DFT results

DFT-HSE06 predicts that a (001)-oriented orthorhombic SrO₂ surface (Immm) (film 9.7 angstroms in thickness) has an E_vac − E_CBM of 0.72 eV.